Simulation summary

RPBE gives PtCd3Se3Te (P4/mmm) (remark: doubtful) a density of states within about 0.2 eV of the Fermi level of 0.285 states/eV per atom.
DFT-PBE gives ordered Ta0.5Nb0.5O2 (Cmmm) (at 12 GPa) a density of states within about 0.2 eV of the Fermi level of 0.448 states/eV per atom.
DFT-PBE gives SrCuZnGe2 (I-4m2) a density of states within about 0.2 eV of the Fermi level of 0.242 states/eV per atom.
DFT-r2SCAN predicts that TiTaMo4 (Amm2) (+2.4% uniaxial strain along [001]) has a density of states within about 0.2 eV of the Fermi level of 0.641 states/eV per atom.
TPSS gives LiHfZr2 (Pmm2) a density of states within about 0.2 eV of the Fermi level of 1.200 states/eV per atom.
DFT-PBEsol gives antiperovskite Sc3BIn (Pm-3m) a density of states within about 0.2 eV of the Fermi level of 0.933 states/eV per atom, a shear modulus (Hill average) of 58.18 GPa, a Young's modulus (Hill average) of 141.5 GPa, an elastic constant C11 of 172.1 GPa, an elastic constant C12 of 38.40 GPa and an elastic constant C44 of 53.01 GPa.
DFT-PBE predicts that Mn3Ir (P63/mmc) has a density of states within about 0.2 eV of the Fermi level of 1.103 states/eV per atom.
r²SCAN+rVV10 gives RbSr3AsSe2 (P4/mmm) (-1% biaxial strain in the (001) plane) a density of states within about 0.2 eV of the Fermi level of 0.204 states/eV per atom.
DFT-PBE gives ordered Sr0.5Ca0.5CuO2 (P4/mmm) a density of states within about 0.2 eV of the Fermi level of 0.178 states/eV per atom.
DFT-PBE gives TaWC2 (R-3m) a density of states within about 0.2 eV of the Fermi level of 0.371 states/eV per atom and a mean Fermi velocity of 7.587 10⁵ m/s.
optB86b-vdW predicts that Ti3C2 (R3m) (+3% biaxial strain in the (0001) plane) has a density of states within about 0.2 eV of the Fermi level of 0.459 states/eV per atom.
DFT-r2SCAN predicts that TiCr2Ge6 (C222) has a density of states within about 0.2 eV of the Fermi level of 0.429 states/eV per atom, a spin polarisation near the Fermi level of 6.57 % and a largest spin moment on one atom of 2.629 μB.
LDA+SOC predicts that WAu (Pm-3m) has a density of states within about 0.2 eV of the Fermi level of 1.245 states/eV per atom and a mean Fermi velocity of 3.203 10⁵ m/s.
DFT-PBEsol gives CsCl-type ScRu (+1% biaxial strain in the (111) plane) a density of states within about 0.2 eV of the Fermi level of 0.915 states/eV per atom, a mean Fermi velocity of 5.210 10⁵ m/s, an energy relative to the unstrained cell of 2.015 meV/atom and a mean in-plane stress, positive in tension of 2.132 GPa.
LDA (VWN) gives PtMoSe3Te (P3m1) a density of states within about 0.2 eV of the Fermi level of 0.578 states/eV per atom.
DFT (LDA) predicts that Ga2Sb3N4As (Imm2) (on the lattice of Ga2Al3N4As) (remark: doubtful) has a density of states within about 0.2 eV of the Fermi level of 0.312 states/eV per atom.
DFT-PBEsol predicts that Ti2CSi (R-3m) (at 2 GPa) has a density of states within about 0.2 eV of the Fermi level of 0.440 states/eV per atom.
DFT (LDA) gives WMo2 (P-3m1) (+1% biaxial strain in the (0001) plane, other dimensions held) a density of states within about 0.2 eV of the Fermi level of 0.579 states/eV per atom, a mean Fermi velocity of 7.455 10⁵ m/s, an energy relative to the unstrained cell of 6.011 meV/atom and a mean in-plane stress, positive in tension of 6.496 GPa.
DFT-PBE predicts that Si3C (R3m) has a density of states within about 0.2 eV of the Fermi level of 0.188 states/eV per atom and a mean Fermi velocity of 6.457 10⁵ m/s.
LAK predicts that TaNbN (P4/nmm) (+2% biaxial strain in the (110) plane) has a density of states within about 0.2 eV of the Fermi level of 0.561 states/eV per atom.
PBE+D3(BJ) predicts that AlVO2Se2 (P-6m2) (remark: doubtful) has a density of states within about 0.2 eV of the Fermi level of 0.500 states/eV per atom.
DFT-PBEsol predicts that InAlGe (P63/mmc) (at 6 GPa) (remark: doubtful) has a density of states within about 0.2 eV of the Fermi level of 0.427 states/eV per atom.
RPBE gives SnPbGe2 (R3m) (+0.5% uniaxial strain along [0001]) a density of states within about 0.2 eV of the Fermi level of 0.145 states/eV per atom, an energy relative to the unstrained cell of 0.178 meV/atom and a uniaxial stress, positive in tension of 0.314 GPa.
DFT-PBE gives PtAu (R-3m) (+1.6% biaxial strain in the (0001) plane) a density of states within about 0.2 eV of the Fermi level of 0.668 states/eV per atom, a mean Fermi velocity of 5.640 10⁵ m/s, an energy relative to the unstrained cell of 6.740 meV/atom and a mean in-plane stress, positive in tension of 3.491 GPa.
DFT-PBE gives Au (Fm-3m) (+0.8% biaxial strain in the (001) plane) a density of states within about 0.2 eV of the Fermi level of 0.282 states/eV per atom and a mean Fermi velocity of 13.47 10⁵ m/s.
revPBE predicts that Ba2MnTaO6 (P4/mmm) has a density of states within about 0.2 eV of the Fermi level of 0.074 states/eV per atom, a spin polarisation near the Fermi level of 96.89 % and a largest spin moment on one atom of 3.620 μB.
PBE+rVV10L predicts that IrPdNi2Si2Ge2 (Pm) has a density of states within about 0.2 eV of the Fermi level of 0.300 states/eV per atom.
DFT (LDA) predicts that In2CuSn (P-3m1) has a density of states within about 0.2 eV of the Fermi level of 0.431 states/eV per atom.
rev-vdW-DF2 predicts that Sn3NiTe4 (R3m) (on the lattice of Pt3NiTe4) has a density of states within about 0.2 eV of the Fermi level of 0.443 states/eV per atom.
DFT-PBEsol predicts that Ti2IrPtSi4 (Pm) (+1.5% shear strain between [010] and [100]) has a density of states within about 0.2 eV of the Fermi level of 0.448 states/eV per atom, an energy relative to the unstrained cell of 0.573 meV/atom and a shear stress of 0.866 GPa.
DFT-PBE predicts that Ta2N (P-3m1) has a density of states within about 0.2 eV of the Fermi level of 0.376 states/eV per atom and a mean Fermi velocity of 6.543 10⁵ m/s.
DFT-PBE predicts that PdPb2 (I4/mcm) (+4.5% biaxial strain in the (001) plane) has a density of states within about 0.2 eV of the Fermi level of 0.578 states/eV per atom, an energy relative to the unstrained cell of 29.20 meV/atom and a mean in-plane stress, positive in tension of 3.954 GPa.